Simulation summary

According to PBE, the (110) surface of MoNiSi (space group F-43m) (d_slab = 9.9 Å) has a magnetic moment per atom of 0.31 μB per atom.

According to RPBE, the (110) surface of PtPdCo₂ (space group Pmmm) (d_slab = 8.7 Å) has a magnetic moment per atom of 1.16 μB per atom.

At the LDA+U level, MgNiF₄ (space group Cmmm) shows a magnetic moment per atom of 0.33 μB per atom.

At the PBE level, the (11-20) surface of CoFe (space group R-3m) (d_slab = 7.6 Å) shows a magnetic moment per atom of 2.15 μB per atom.